Calculated properties

Crystal	Space group	System	Theory	Remark	Result
MgF2 (magnesium difluoride)	Pa-3	copper atom occupying a magnesium lattice site (Cu_Mg), x_Cu = 25%	DFT (PBEsol)	-	mean distance from the doped site to its 6 nearest neighbours 2.053 Å; change in volume per atom 1.488 %
C15 KBi2	-	antimony atom occupying a bismuth lattice site (Sb_Bi), substituted fraction x = 1/16	r2SCAN meta-GGA	-	mean distance from the doped site to its 6 nearest neighbours 3.324 Å; change in volume per atom -0.639 %
strontium titanium niobium oxide Sr2TiNbO6	P4/mmm	manganese atom occupying a titanium lattice site (Mn_Ti), substituted fraction x = 1/4	r2SCAN meta-GGA	doubtful: the cell's symmetry or starting geometry may have kept it from a lower structure	mean distance from the doped site to its 6 nearest neighbours 2.090 Å
cadmium platinum fluoride CdPtF6	R-3	gold atom occupying a cadmium lattice site (Au_Cd), substituted fraction x = 1/4	DFT (PBEsol)	doubtful	mean distance from the doped site to its 6 nearest neighbours 2.271 Å